{"formula": "ordered Mg₀.₂Zn₀.₈S₀.₆Se₀.₄", "sg": "R3m", "xc": "DFT-r2SCAN", "ρ [g/cc]": 4.184, "average nearest-neighbor distance ⟨dNN⟩ [Å]": 2.380, "lattice parameter a [Å]": 3.927, "c lattice constant [Å]": 48.15, "⟨dNN⟩ (Zn site, 4-fold coordination) [Å]": 2.401}
{"formula": "Ga₆PAs₅", "sg": "C2", "xc": "DFT-r2SCAN", "effective mass of electrons [m₀]": 0.06}